{"compound": "In2Ag2GeO6", "space_group": "C2/m, no. 12", "system": "(010) surface plane, 9.5 Å film", "method": "DFT (LDA)", "electron affinity [eV]": 4.70}
{"compound": "NiPdLa4", "space_group": "P4/mcc, no. 124", "method": "MACE-MPA-0 (machine-learned potential)", "remark": "without LO-TO splitting", "highest zone-center phonon [cm-1]": 101}
{"compound": "Ir6FeW", "space_group": "P4/mmm, no. 123", "system": "Pt-on-Ir substitution (PtIr) (site 2 of 2), 1 in 24", "method": "DFT (PBEsol)", "substitution energy [eV]": -0.03}
{"compound": "Co2CsS2", "space_group": "I4/mmm, no. 139", "system": "(100) surface plane, 7.4 Å film", "method": "DFT (PBEsol)", "density of states within about 0.2 eV of the Fermi level [states/eV per atom]": 0.646, "largest spin moment on one atom [μB]": 0.000}
{"compound": "SnPdAu2", "space_group": "I-4m2, no. 119", "system": "(100) surface plane, 8.2 Å film", "method": "DFT (LDA)", "theoretical band gap [eV]": 0.00}
{"compound": "Al2InNiIr2Ti3", "space_group": "Amm2, no. 38", "system": "neutral Al on the Ir site (AlIr), 27-atom cell, from the pure elements", "method": "r2SCAN+rVV10", "remark": "doubtful: it includes the strain energy of another functional's geometry", "formation energy [eV]": 1.71}
{"compound": "AuSn2Bi", "space_group": "R-3m", "method": "PET-OMat-S (machine-learned potential)", "remark": "without LO-TO splitting", "highest zone-center phonon [cm-1]": 112}
{"compound": "TaMo3S6Se2", "space_group": "P-6m2", "method": "rVV10", "density of states within about 0.4 eV of the Fermi level [states/eV per atom]": 0.215}
{"compound": "Ti6Ir7Al16", "space_group": "Fm-3m", "system": "Pd substituting for Ir (site 1 of 2), 1 in 7", "method": "LAK", "density of states within about 0.4 eV of the Fermi level [states/eV per atom]": 0.423}
{"compound": "Mg2FeTaO6", "space_group": "R3", "system": "Mn substituting for Fe, 1 in 4", "method": "DFT (r2SCAN)", "remark": "not the ground state", "lattice constant a [Å]": 5.150, "lattice constant c [Å]": 13.88, "mean distance from the doped site to its 3 nearest neighbours [Å]": 1.957, "change in volume per atom [%]": -0.091}
{"compound": "BaMg2Sn2", "space_group": "P4/nmm", "system": "(100) surface, 9.7 Å film", "method": "DFT (r2SCAN)", "density of states within about 0.2 eV of the Fermi level [states/eV per atom]": 0.297}
{"compound": "MoWTa3", "space_group": "C2/m, no. 12", "system": "(010) surface plane, 4.5 Å film", "method": "vdW-DF2", "remark": "doubtful: it includes the strain energy of another functional's geometry", "surface energy [J/m2]": 2.30}
{"compound": "SnAg2Au", "space_group": "P4/mmm, no. 123", "system": "Cd-on-Sn substitution (CdSn), 1 in 8", "method": "hybrid DFT (HSE06)", "density of states within about 0.4 eV of the Fermi level [states/eV per atom]": 0.261}
{"compound": "NiCo3Mo2Si6", "space_group": "Pm, no. 6", "method": "SCAN+rVV10", "remark": "doubtful: it includes the strain energy of another functional's geometry", "energy of mixing from MoNi2Si3 and MoCo2Si3 in the R3m structure [meV/atom]": 10.80}
{"compound": "GaPt3Fe", "space_group": "C2/c, no. 15", "system": "(100) surface plane, 4.4 Å film", "method": "hybrid DFT (HSE06)", "theoretical band gap [eV]": 0.00}
{"compound": "Sb6Se2Te7", "space_group": "Cm, no. 8", "method": "HSE06+D3", "volume [Å³/atom]": 31.1}
{"compound": "ScGeTe", "system": "(100) thin film, about 10 Å thick (on the ordered crystal's own axes)", "method": "hybrid DFT (HSE06)", "work function [eV]": 4.49}
{"compound": "PbSnCd2As2Sb2", "space_group": "P1, no. 1", "method": "hybrid DFT (HSE06)", "remark": "doubtful: it includes the strain energy of another functional's geometry", "formation energy [eV/atom]": -0.07}
{"compound": "Bi4BaO6Br2", "space_group": "I4/mmm, no. 139", "system": "neutral O interstitial (O_i), 26-atom cell", "method": "r2SCAN+D3(BJ)", "largest shift of a host atom [Å]": 2.193}
{"compound": "PdTa", "space_group": "P4/nmm, no. 129", "system": "W-on-Pd substitution (WPd), 6.25% W", "method": "DFT (PBEsol)", "density of states within about 0.4 eV of the Fermi level [states/eV per atom]": 0.608}
{"compound": "Al3CuMg3Ge2", "space_group": "P31m, no. 157", "system": "Ni-on-Ge substitution (NiGe), 1 in 6", "method": "r2SCAN-L", "remark": "doubtful: it includes the strain energy of another functional's geometry", "substitution energy [eV]": -0.42}
{"compound": "NiFe2Mn", "space_group": "P4mm, no. 99", "method": "DFT (PBEsol)", "remark": "doubtful", "density of states within about 0.2 eV of the Fermi level [states/eV per atom]": 1.123, "mean Fermi velocity [10⁵ m/s]": 2.795, "spin polarisation near the Fermi level [%]": 24.93, "largest spin moment on one atom [μB]": 1.983}
{"compound": "ordered Ga1.5Al1.5NP2", "space_group": "Pm, no. 6", "system": "Pb-on-Ga substitution (PbGa) (next to 3 N), 1 in 6", "method": "DFT (r2SCAN)", "lattice constant a [Å]": 6.318, "lattice constant b [Å]": 3.696, "lattice constant c [Å]": 8.971, "mean distance from the doped site to its 3 nearest neighbours [Å]": 2.402, "change in volume per atom [%]": 4.626}
{"compound": "Au2Ta3", "space_group": "I4/mmm, no. 139", "system": "(001) surface plane, 22.8 Å film", "method": "DFT (r2SCAN)", "density of states within about 0.2 eV of the Fermi level [states/eV per atom]": 0.690}
{"compound": "CaSnP2O8", "space_group": "C2/m", "method": "r2SCAN+D3(BJ)-ATM", "theoretical widest gap near the Fermi level [eV]": 4.415, "theoretical gap between filled and empty levels [eV]": 4.415}
{"compound": "Sr2Ta2O7", "space_group": "Cmcm", "system": "Sc substituting for Sr (6-fold site), 12.5% Sc", "method": "MS2", "theoretical widest gap near the Fermi level [eV]": 3.186, "theoretical gap between filled and empty levels [eV]": 0.000, "experimental value": "undoped Sr2Ta2O7 (Cmcm): band gap = 4.6 eV (powder)"}
{"compound": "FeLa", "space_group": "R-3m, no. 166", "system": "(11-20) surface plane, 5.9 Å film", "method": "DFT (r2SCAN)", "density of states within about 0.2 eV of the Fermi level [states/eV per atom]": 0.904, "spin polarisation near the Fermi level [%]": -19.93, "largest spin moment on one atom [μB]": 2.683}
{"compound": "ordered GaAs0.25Sb0.75", "space_group": "P-4m2, no. 115", "system": "Si-on-Ga substitution (SiGa) (next to 2 As and 2 Sb), 1 in 16", "method": "r2SCAN+rVV10", "remark": "doubtful", "substitution energy [eV]": 1.31}
{"compound": "ZrY5N6", "space_group": "C2/m, no. 12", "system": "O-on-N substitution (ON) (site 1 of 2), 1 in 18", "method": "optPBE-vdW", "substitution energy [eV]": -2.67}
{"compound": "Sc2LuYO6", "space_group": "R3, no. 146", "system": "neutral vacant O site (VO) (site 2 of 2), 40-atom cell, from the pure elements", "method": "DFT (r2SCAN)", "formation energy [eV]": 7.10}
{"compound": "ZnPt3Ti2", "space_group": "C2/m, no. 12", "system": "(100) surface plane, 12.3 Å film", "method": "r2SCAN+rVV10", "remark": "doubtful: it includes the strain energy of another functional's geometry", "surface energy [J/m2]": 2.27}
{"compound": "CoRuSc2", "space_group": "P4/mmm, no. 123", "system": "(110) surface plane, 4.4 Å film", "method": "PBEsol+SOC", "density of states within about 0.2 eV of the Fermi level [states/eV per atom]": 1.132, "largest spin moment on one atom [μB]": 1.085, "largest orbital moment on one atom, in size [μB]": 0.078}